DFT-r2SCAN gives the (100) surface of Cs2AsF5 in I4mm (9.9 Å film) an average nearest-neighbour interatomic distance of 2.188 Å, a distance between the top and bottom atomic planes of the slab of 9.183 Å and a minimum distance between any two atoms of 1.783 Å.
DFT-PBEsol predicts that a (100)-oriented Cl2Li surface in P-1, triclinic (thickness t = 10.5 Å) has an average nearest-neighbour interatomic distance of 2.245 Å, a distance between the top and bottom atomic planes of the slab of 8.460 Å and a minimum distance between any two atoms of 2.051 Å.
DFT-r2SCAN gives the (110) surface of Nb4Ru5Ni in C2/m (8.0 Å film) an average nearest-neighbour interatomic distance of 2.510 Å, a distance between the top and bottom atomic planes of the slab of 6.864 Å and a minimum distance between any two atoms of 2.374 Å.
DFT-PBEsol predicts that a (10-10)-oriented Mn4NbW surface in P-3m1, trigonal (thickness t = 12.2 Å) (remark: doubtful: the cells may be in different spin or electronic states, so their differences needn't come from the stated change) has an average nearest-neighbour interatomic distance of 2.393 Å, a distance between the top and bottom atomic planes of the slab of 10.83 Å and a minimum distance between any two atoms of 2.148 Å.
DFT-r2SCAN gives a (10-10)-oriented hexagonal zirconium monoxide surface in P-62m, hexagonal (thickness t = 16.7 Å) an average nearest-neighbour interatomic distance of 2.183 Å, a distance between the top and bottom atomic planes of the slab of 14.96 Å and a minimum distance between any two atoms of 2.143 Å.
DFT-PBEsol gives a (10-11)-oriented Se2Y3 surface in R-3c, rhombohedral (thickness t = 14.2 Å) an average nearest-neighbour interatomic distance of 2.751 Å, a distance between the top and bottom atomic planes of the slab of 12.95 Å and a minimum distance between any two atoms of 2.703 Å.
DFT-r2SCAN predicts that a (11-20)-oriented ordered SrMg0.5Zn0.5 surface in R3m, rhombohedral (thickness t = 7.1 Å) has an average nearest-neighbour interatomic distance of 3.036 Å, a distance between the top and bottom atomic planes of the slab of 5.057 Å and a minimum distance between any two atoms of 2.636 Å.
DFT-r2SCAN predicts that a (110)-oriented CrTi2Zn surface in P4/mmm, tetragonal (thickness t = 6.5 Å) has an average nearest-neighbour interatomic distance of 2.560 Å, a distance between the top and bottom atomic planes of the slab of 4.354 Å and a minimum distance between any two atoms of 2.447 Å.
r²SCAN+D3(BJ) predicts that a 2D form of CF2Ti2 MXene (number of layers: 3) has an average nearest-neighbour interatomic distance of 2.108 Å, an out-of-plane distance between the outermost atoms of 18.62 Å and an average spacing between adjacent layers of 6.942 Å.
DFT-PBEsol predicts that the (11-20) surface of Cr4InAlC2 in P-6m2 (7.2 Å film) has an average nearest-neighbour interatomic distance of 2.101 Å, a distance between the top and bottom atomic planes of the slab of 6.350 Å and a minimum distance between any two atoms of 1.876 Å.
DFT-HSE06 gives a (11-20)-oriented Cl6CsInZn surface in P312, trigonal (thickness t = 12.9 Å) an average nearest-neighbour interatomic distance of 2.493 Å, a distance between the top and bottom atomic planes of the slab of 12.80 Å and a minimum distance between any two atoms of 2.171 Å.
r²SCAN+D3(BJ) predicts that a 2D form of Bi2Cu2O2SSe in P4mm, tetragonal (number of layers: 3) has an average nearest-neighbour interatomic distance of 2.328 Å, an out-of-plane distance between the outermost atoms of 24.69 Å and an average spacing between adjacent layers of 8.833 Å.
DFT-PBEsol gives a film, in (010) orientation, of Ru2V3W (~13 Å slab cut parallel to {110} of the cubic parent structure, with Mn occupying the outermost Ru sites) an average nearest-neighbour interatomic distance of 2.484 Å, an out-of-plane distance between the outermost atoms of 10.50 Å and a distance from a substituted site to the nearest host atom in the film of 2.266 Å.
DFT-r2SCAN predicts that a (100)-oriented Ga2MoTi3 surface in Cmmm, orthorhombic (thickness t = 8.5 Å) has an average nearest-neighbour interatomic distance of 2.690 Å, a distance between the top and bottom atomic planes of the slab of 6.502 Å and a minimum distance between any two atoms of 2.629 Å.
DFT-PBEsol gives a (100)-oriented AgAs2 surface in P21/c, monoclinic (thickness t = 11.7 Å) an average nearest-neighbour interatomic distance of 2.471 Å, a distance between the top and bottom atomic planes of the slab of 9.180 Å and a minimum distance between any two atoms of 2.442 Å.
r²SCAN+D3(BJ) gives a 2D form of Br2Ca3Cu2O4 in I4/mmm, tetragonal (number of layers: 2) an average nearest-neighbour interatomic distance of 2.260 Å, an out-of-plane distance between the outermost atoms of 20.77 Å and an average spacing between adjacent layers of 11.70 Å.
DFT-r2SCAN predicts that a (001)-oriented Ge2Rh4Y surface in P42/mnm, tetragonal (thickness t = 5.8 Å) has an average nearest-neighbour interatomic distance of 2.486 Å, a distance between the top and bottom atomic planes of the slab of 3.954 Å and a minimum distance between any two atoms of 2.396 Å.
DFT-r2SCAN predicts that the (001) surface of Ca4IrPt in C2/c (5.2 Å film) has an average nearest-neighbour interatomic distance of 2.781 Å, a distance between the top and bottom atomic planes of the slab of 3.220 Å and a minimum distance between any two atoms of 2.666 Å.
DFT-r2SCAN gives a (010)-oriented CrTiV4 surface in C2/m, monoclinic (thickness t = 10.4 Å) an average nearest-neighbour interatomic distance of 2.455 Å, a distance between the top and bottom atomic planes of the slab of 8.345 Å and a minimum distance between any two atoms of 2.386 Å.
DFT-r2SCAN gives a (11-20)-oriented In2N2Sr surface in P63/mmc, hexagonal (thickness t = 3.5 Å) an average nearest-neighbour interatomic distance of 2.146 Å, a distance between the top and bottom atomic planes of the slab of 2.124 Å and a minimum distance between any two atoms of 2.061 Å.
DFT-r2SCAN gives a (101)-oriented Al4Mo2Sc surface in I4/mmm, tetragonal (thickness t = 16.5 Å) an average nearest-neighbour interatomic distance of 2.627 Å, a distance between the top and bottom atomic planes of the slab of 14.97 Å and a minimum distance between any two atoms of 2.465 Å.
DFT-PBEsol predicts that a (100) film of Hf2In5 (about 10 Å thick, with Zn for the outermost In) has an average nearest-neighbour interatomic distance of 2.883 Å, an out-of-plane distance between the outermost atoms of 8.844 Å and a distance from a substituted site to the nearest host atom in the film of 2.657 Å.
DFT-PBEsol gives a film, in (010) orientation, of Al2GaN3 (~14 Å slab cut parallel to {110} of the cubic parent structure, with In occupying the outermost Al sites) an average nearest-neighbour interatomic distance of 1.890 Å, an out-of-plane distance between the outermost atoms of 12.70 Å and a distance from a substituted site to the nearest host atom in the film of 2.037 Å.
DFT-r2SCAN gives a (110)-oriented Al2SeSi surface in I-42d, tetragonal (thickness t = 10.1 Å) an average nearest-neighbour interatomic distance of 2.425 Å, a distance between the top and bottom atomic planes of the slab of 8.825 Å and a minimum distance between any two atoms of 2.386 Å.
DFT-r2SCAN gives a (10-10)-oriented δ-Al3Pd2 surface (thickness t = 10.9 Å) an average nearest-neighbour interatomic distance of 2.502 Å, a distance between the top and bottom atomic planes of the slab of 9.570 Å and a minimum distance between any two atoms of 2.445 Å.
DFT-r2SCAN predicts that a (001)-oriented perovskite O3ScV surface (thickness t = 5.0 Å) has an average nearest-neighbour interatomic distance of 1.941 Å, a distance between the top and bottom atomic planes of the slab of 3.970 Å and a minimum distance between any two atoms of 1.849 Å.
DFT-r2SCAN predicts that a (100)-oriented wurtzite-derived orthorhombic zinc tin nitride surface in Pna21, orthorhombic (thickness t = 8.8 Å) has an average nearest-neighbour interatomic distance of 1.979 Å, a distance between the top and bottom atomic planes of the slab of 6.841 Å and a minimum distance between any two atoms of 1.892 Å.
DFT-r2SCAN predicts that a (100)-oriented As2CuPtSr surface in P4/nmm, tetragonal (thickness t = 6.5 Å) has an average nearest-neighbour interatomic distance of 2.598 Å, a distance between the top and bottom atomic planes of the slab of 4.967 Å and a minimum distance between any two atoms of 2.410 Å.
DFT-PBEsol predicts that a (100)-oriented AlNNiO surface in P4/nmm, tetragonal (thickness t = 7.1 Å) has an average nearest-neighbour interatomic distance of 1.858 Å, a distance between the top and bottom atomic planes of the slab of 5.614 Å and a minimum distance between any two atoms of 1.842 Å.
DFT-r2SCAN predicts that a (010)-oriented NiPdSn4 surface in P21/c, monoclinic (thickness t = 10.4 Å) has an average nearest-neighbour interatomic distance of 2.589 Å, a distance between the top and bottom atomic planes of the slab of 9.043 Å and a minimum distance between any two atoms of 2.512 Å.
DFT-HSE06 predicts that the (100) surface of NaAcPb2S4 in I4/mmm (14.8 Å film) has an average nearest-neighbour interatomic distance of 2.881 Å, a distance between the top and bottom atomic planes of the slab of 12.00 Å and a minimum distance between any two atoms of 2.803 Å.
DFT-r2SCAN gives the (100) surface of LaIr2GaGe in P4/nmm (6.3 Å film) an average nearest-neighbour interatomic distance of 2.589 Å, a distance between the top and bottom atomic planes of the slab of 4.711 Å and a minimum distance between any two atoms of 2.402 Å.